La4CoCu (P21/m) / r²SCAN / C11 42.4 GPa / C12 20.4 GPa / C13 28.8 GPa / C22 49.7 GPa / C23 23.7 GPa / C33 73.0 GPa
Nb3V3B4 (Amm2, orthorhombic) / r²SCAN / C44 198 GPa / C55 206 GPa / C66 218 GPa
Ta2C (Pbcn) / r²SCAN / C44 136 GPa / C55 156 GPa / C66 158 GPa
Ba5Pt2Zn5 (C2/m, monoclinic) / r²SCAN / C44 13.4 GPa / C55 10.2 GPa / C66 13.6 GPa / C15 3.1 GPa / C25 1.1 GPa / C35 1.9 GPa
Fe3Pd4 (C2/m, monoclinic) / r²SCAN / C11 247 GPa / C12 146 GPa / C13 126 GPa / C22 220 GPa / C23 175 GPa / C33 223 GPa
CoV5(PO4)6 (P1, triclinic) / r2SCAN+U / C11 160 GPa / C12 122 GPa / C13 106 GPa / C22 204 GPa / C23 119 GPa / C33 229 GPa
Mg2RuH4 (Cmcm, orthorhombic) / r²SCAN / C11 97.7 GPa / C12 62.5 GPa / C13 31.9 GPa / C22 128 GPa / C23 39.9 GPa / C33 149 GPa
Pd6Cu5Ge (Cmmm, orthorhombic) / r²SCAN / C44 96.2 GPa / C55 92.6 GPa / C66 6.2 GPa
Zr3Ta (Pmmn) / r²SCAN / C11 178 GPa / C12 109 GPa / C13 70.5 GPa / C22 133 GPa / C23 84.7 GPa / C33 153 GPa
Sr2NbMoO6 (P2_1/c, monoclinic) / r2SCAN+U / C44 77.0 GPa / C55 74.0 GPa / C66 102 GPa / C15 2.0 GPa / C25 3.9 GPa / C35 -6.6 GPa
C6H18O8P2Zn (C2/c, monoclinic) / r2SCAN+rVV10 / C44 13.3 GPa / C55 28.9 GPa / C66 4.0 GPa / C15 11.4 GPa / C25 4.0 GPa / C35 30.0 GPa
α-SeO2 / r2SCAN+rVV10 / C11 39.7 GPa / C12 25.2 GPa / C13 6.6 GPa / C33 153 GPa / C44 9.8 GPa / C66 9.3 GPa
AlPSe4 (C2/c) / r2SCAN+rVV10 / C44 3.6 GPa / C55 3.2 GPa / C66 5.2 GPa / C15 3.5 GPa / C25 -1.2 GPa / C35 -2.0 GPa
La2FeCuN (P4/mmm, tetragonal) / r²SCAN / C11 157 GPa / C12 49.1 GPa / C13 37.7 GPa / C33 240 GPa / C44 30.7 GPa / C66 23.5 GPa
Y2CoIrSi4 (Amm2, orthorhombic) / r²SCAN / C11 214 GPa / C12 79.8 GPa / C13 125 GPa / C22 191 GPa / C23 94.9 GPa / C33 237 GPa
Mg3Cu2Zn2P4 (P-3m1) / r²SCAN / C11 181 GPa / C12 87.9 GPa / C13 38.1 GPa / C33 125 GPa / C44 19.8 GPa / C14 1.0 GPa